DFT results

According to r²SCAN, Sc3MgIn4 [I4/mmm, no. 139] (remark: the magnetic order is undecided) has a magnetic moment of 0.12 μB per atom.

According to r²SCAN, MnGa2 [P4/mmm] has a magnetic moment of 0.00 μB per atom.

According to r²SCAN, w-aluminum nitride has a magnetic moment of 0.00 μB per atom.

According to r²SCAN, Ti6SiC4 [Cmcm] has a magnetic moment of 0.00 μB per atom.

According to r2SCAN+D4, AsTeSe2 [C2/c, no. 15] has a magnetic moment of 0.00 μB per atom.

According to r²SCAN, Gd3Os [Pnma, no. 62] (remark: the magnetic order is undecided) has a magnetic moment of 0.00 μB per atom.

According to r²SCAN, Fe3Co2In3 [R3m, no. 160] has a magnetic moment of 1.32 μB per atom.

At the r²SCAN level, Li2SiS3 [Cmc21, no. 36] shows a magnetic moment of 0.00 μB per atom.